Simulation summary

At the r2SCAN level, the (100) surface of SrPtGa3 (space group I4mm) (6.5 Å film) shows a mean nearest-neighbour distance of 2.669 Å, a slab thickness between the outermost nuclei of 4.712 Å and a shortest interatomic distance d_min of 2.495 Å.

At the HSE06 level, a neutral K vacancy in rubidium potassium palladium bromide (RbKPdBr4) (space group Pmmm) (supercell size: 28 atoms) shows a calculated widest band gap in the vicinity of the Fermi level of 2.267 eV, a calculated energy of the lowest unoccupied state relative to the highest occupied state of 0.020 eV, a total spin moment per cell of 1 Bohr magnetons and a maximum spin magnetic moment on a single atom of 0.107 Bohr magnetons.

According to PBEsol, cesium iron fluoride (Cs2FeF6) (space group P-3m1) has a net magnetic moment μ of 0.44 Bohr magnetons per atom.

At the LDA level, neutral interstitial Zr in zirconium platinum silicide (ZrPt2Si2) (space group P4/nmm) (relative to the pure elements, supercell of 40 atoms) (remark: doubtful: it includes the strain energy of another functional's geometry) shows a defect formation enthalpy ΔHf of 3.08 eV.

According to PBEsol, Cd2SeS (space group Cmmm) has a bulk modulus B0 of 52 GPa.

According to r2SCAN, ScAu2AgGa2 intermetallic (space group P-3m1) has a mean atomic volume of 17.7 Å³ per atom.

According to r2SCAN+rVV10, Cr1 K1 O8 S2 (space group P-3) has a maximum spin magnetic moment on a single atom of 2.563 Bohr magnetons.

According to HSE06, the (101) surface plane of tantalum nickel phosphide (Ta4NiP) (space group P4/mcc) (5.7 Å thick) (remark: doubtful: it includes the strain energy of another functional's geometry) has a surface energy per unit area of 2.73 J m⁻².

At the r2SCAN+rVV10 level, the (010) surface of SrSbO2Cl (space group P21/m) (4.2 Å film) shows an IP of 5.87 eV.

According to r2SCAN, SrZn3 intermetallic (space group Pmmn) has a formation energy per atom of -0.23 eV atom⁻¹.

At the HSE06 level, a substitutional Zn impurity at the Cu site in cesium copper oxide (CsCu3O2) (space group P-3m1) (1 in every 18 substituted) shows a unit-cell parameter a of 5.317 Å, a cell parameter along the c axis of 5.640 Å, an avg. dopant–NN distance (2 neighbors) of 1.967 Å and a change in average atomic volume of 1.720 %.

At the PBEsol level, a substitutional Mg impurity at the Ag site in sodium yttrium silver selenide (NaY2AgSe4) (space group P2/m) (1 in every 4 substituted) shows an energy of substitution of -1.42 eV.

According to PBEsol, a neutral Ga-on-Ag antisite in BaMg2AgGa (space group I4mm) (25-atom cell) has a near-Fermi-level density of states (DOS, window half-width ≈ 0.4 eV) of 0.662 states/eV per atom.

According to HSE06, the (100) surface plane of rhodium nickel boride (Rh3NiB2) (space group C2/m) (5.5 Å thick) (remark: doubtful: it includes the strain energy of another functional's geometry) has a surface energy per unit area of 2.43 J m⁻².

At the LDA level, C1 N6 Nb4 Ta3 (space group P3m1) shows a near-Fermi-level density of states (DOS, window half-width ≈ 0.4 eV) of 0.271 states/eV per atom.

According to PET-OMat-S (machine-learned potential), Cd2 Pb2 S7 Sn4 Te1 (space group Cm) has a formation energy per atom of -0.44 eV atom⁻¹.

According to r2SCAN, the (100) surface plane of RuIr4 intermetallic (space group I4/m) (6.0 Å thick) has an E_vac − EF of 5.09 eV.

According to LDA, a two-dimensional crystal of Hf3 S3 Se2 Te1 has an E_vac − E_CBM of 5.14 eV.

At the r2SCAN level, ScTiCu4Al2 intermetallic (space group Fddd) shows a unit-cell parameter a of 8.592 Å, a b-axis length of 8.592 Å and a cell parameter along the c axis of 12.10 Å.

At the LDA level, In substituting for Zn (site 1 of 3) in Ba2PdZn4Ge3 (space group C222) (1 in 12) (remark: doubtful: it includes the strain energy of another functional's geometry) shows an energy of substitution of 0.06 eV.

According to HSE06, B1 Pd6 Si1 Sr2 (space group R-3m) has a near-Fermi-level density of states (DOS, window half-width ≈ 0.4 eV) of 0.327 states/eV per atom.

At the r2SCAN+rVV10 level, the (010) surface plane of Hf6CoPd2 intermetallic (space group Amm2) (13.7 Å thick) shows an E_vac − EF of 4.34 eV.

At the rev-vdW-DF2 level, Cl4 Mo1 O1 (space group I4) shows a formation energy per atom of -1.26 eV atom⁻¹. Experiment gives Cl4 Mo1 O1 (phase not stated) a formation enthalpy of -153 kcal/mol, or -1.106 eV/atom (298 K).

According to r2SCAN+rVV10, Ni8AgCu4Sn3 intermetallic (space group Pmmm) has a near-Fermi-level density of states (DOS, window half-width ≈ 0.4 eV) of 0.446 states/eV per atom.

At the PET-OMAD-S (machine-learned potential) level, the (11-20) surface of Al2PAs (space group R-3m) (7.2 Å film) shows a surface energy per unit area of 0.87 J m⁻².

According to r2SCAN, a neutral Zn vacancy (site 1 of 3) in Cd3Zn3S5Se (space group P1) (24-atom cell) (remark: doubtful: the moment doesn't fit the electron count, so bands are partly filled on this k-mesh) has a calculated widest band gap in the vicinity of the Fermi level of 1.585 eV and a calculated energy of the lowest unoccupied state relative to the highest occupied state of 0.000 eV.

According to SCAN0, a substitutional La impurity at the Ti site in titanium gallium fluoride (TiGaF5) (space group C2/c) (1 in every 4 substituted) (remark: doubtful) has a calculated widest band gap in the vicinity of the Fermi level of 2.394 eV.

At the PBEsol level, scandium molybdenum arsenide (Sc6MoAs2) (space group P-62m) shows a near-Fermi-level density of states (DOS, window half-width ≈ 0.2 eV) of 0.731 states/eV per atom, a Hill-averaged shear modulus GH of 46.80 GPa, an isotropic Young's modulus in the Voigt–Reuss–Hill (VRH) scheme of 118.7 GPa, a C11 of 145.8 GPa, a C12 of 66.59 GPa and a C13 of 58.29 GPa.

According to r2SCAN, molybdenum phosphide (MoP) (space group I4_1md) has a near-Fermi-level density of states (DOS, window half-width ≈ 0.2 eV) of 0.566 states/eV per atom and a ⟨vF⟩ of 4.204 10⁵ m/s.

At the PBEsol level, iron gold nitride (Fe3AuN) (space group Pm-3m) shows a net magnetic moment μ of 1.43 Bohr magnetons per atom.

According to optB86b-vdW, a substitutional In impurity at the B site in B2 O6 Pt1 Sr1 (space group R-3) (1 in every 8 substituted) (remark: doubtful: it includes the strain energy of another functional's geometry) has an energy of substitution of 4.11 eV.

According to optB88-vdW, Hf1 S1 Se3 Te2 Zr2 (space group Cm) (remark: doubtful: it includes the strain energy of another functional's geometry) has an excess enthalpy over a mechanical mixture of Cm Hf3SSe3Te2 and Cm Zr3SSe3Te2 of -3.869 meV atom⁻¹.